{"formula": "Er2Mo2C3", "sg": "C2/m", "xc": "r²SCAN+rVV10", "formation energy [eV per atom]": -0.5}
{"formula": "freieslebenite AgPbSbS3", "xc": "DFT-r2SCAN", "formation energy [eV per atom]": -0.4}
{"formula": "BaAg3Ga2", "sg": "P6/mmm", "xc": "DFT-r2SCAN", "formation energy [eV per atom]": -0.2}
{"formula": "Ca2V3O9", "sg": "Cc", "xc": "r²SCAN+U", "formation energy [eV per atom]": -2.8}
{"formula": "Sc7NbB24O48", "sg": "P1", "xc": "DFT-r2SCAN", "formation energy [eV per atom]": -2.8}
{"formula": "SrSbSe3", "sg": "P2_12_12_1", "xc": "r²SCAN+rVV10", "formation energy [eV per atom]": -1.1}
{"formula": "V4As3", "sg": "C2/m", "xc": "DFT-PBEsol", "formation energy [eV per atom]": -0.5}
{"formula": "Pd4In3", "sg": "R-3", "xc": "DFT-r2SCAN", "formation energy [eV per atom]": -0.6}